Simulation summary

reaction Ru(EtCp)(dmpd)* → Ru(dmpd)* + (EtCp)* on Ru(0001) precovered with 1.3 (EtCp) per nm², 1.59 nm² cell, dmpd: 2,4-dimethylpentadienyl by harmonic transition-state theory on optB88-vdW//rev-vdW-DF2 (remark: the same calculation in rev-vdW-DF2 missed its lab check on clean surfaces' barriers; DFT didn't follow the whole path; the saddle is mainly another motion than the bond's breaking; may be too fast, as any rise to the separated fragments isn't counted) → log10 of the forward rate coefficient in s⁻¹ at 200 °C 1.3, log10 of the forward rate coefficient in s⁻¹ at 300 °C 3.3, log10 of the forward rate coefficient in s⁻¹ at 400 °C 4.7